Simulation summary

| Crystal | Functional | RMS Fermi speed [×10⁶ m/s] | Logarithmic average phonon frequency ω_log [meV] | α²F(ω)/ω-weighted RMS phonon energy [meV] | λ⟨ω²⟩ [meV²] | Energy below which phonons contribute 50% of the EPC constant λ [meV] | Highest phonon energy ħω_max [meV] |
|---|---|---|---|---|---|---|---|
| cubic Laves phase Au2Bi | PBEsol + spin-orbit coupling | 0.71 | 5.3 | 6.4 | 23 | 5.3 | 23 |